Calculated properties

Calculations on Ni$_2$Mn$_3$Cr (Amm2, orthorhombic) (at 12 GPa) with r²SCAN yield a density of states within about 0.2 eV of the Fermi level of 1.188 states/eV per atom.

Calculations on NiAs-type NbS (P6$_3$/mmc, hexagonal) with vdW-DF2 yield a density of states within about 0.2 eV of the Fermi level of 0.796 states/eV per atom, a mean Fermi velocity of 4.860 10⁵ m/s, a shear modulus (Hill average) of 78.69 GPa, a Young's modulus (Hill average) of 198.6 GPa, an elastic constant C11 of 198.4 GPa and an elastic constant C12 of 92.86 GPa.

Calculations on PdFeAs (P4/nmm, tetragonal) with r²SCAN yield a density of states within about 0.2 eV of the Fermi level of 0.683 states/eV per atom, a spin polarisation near the Fermi level of -32.97 % and a largest spin moment on one atom of 2.884 μB.

Calculations on ZnNb$_4$C$_2$As (P$\bar{6}$m2, hexagonal) (biaxially strained by -0.75% in the (0001) plane) with r²SCAN yield a density of states within about 0.2 eV of the Fermi level of 0.342 states/eV per atom, an energy relative to the unstrained cell of 1.797 meV/atom and a mean in-plane stress, positive in tension of -2.381 GPa.

Calculations on Fe7Ga (I4/mmm) (on the lattice of Fe7Sn) with TASK yield a density of states within about 0.2 eV of the Fermi level of 0.644 states/eV per atom, a spin polarisation near the Fermi level of -57.89 % and a largest spin moment on one atom of 2.916 μB.

With rev-vdW-DF2, we obtain for Ag$_3$AuBa$_2$Ge$_4$ (P$\bar{4}$m2, tetragonal) (at 6 GPa) a density of states within about 0.2 eV of the Fermi level of 0.475 states/eV per atom.

Calculations on CuZnO2 (P3m1) (-1% uniaxial strain along [1-100]) with r2SCAN+rVV10 yield a density of states within about 0.2 eV of the Fermi level of 0.659 states/eV per atom and a mean Fermi velocity of 2.228 10⁵ m/s.

Calculations on AlCu$_2$Pd (P4/mmm, tetragonal) with AM05 yield a density of states within about 0.2 eV of the Fermi level of 0.421 states/eV per atom and a mean Fermi velocity of 6.390 10⁵ m/s.

Calculations on P$_2$O$_2$Te (I4/mmm, tetragonal) with PBEsol yield a density of states within about 0.2 eV of the Fermi level of 0.216 states/eV per atom.

With r²SCAN, we obtain for CaAuGa6 (P4/mmm) (at 20 GPa) a density of states within about 0.2 eV of the Fermi level of 0.123 states/eV per atom.

Calculations on CrB-type ScSi (Cmcm, orthorhombic) (at 8 GPa) with PBEsol yield a density of states within about 0.2 eV of the Fermi level of 0.499 states/eV per atom and a mean Fermi velocity of 4.423 10⁵ m/s.

Calculations on BiTi$_2$Nb$_2$Sb (I4mm, tetragonal) with PBEsol yield a density of states within about 0.2 eV of the Fermi level of 0.805 states/eV per atom.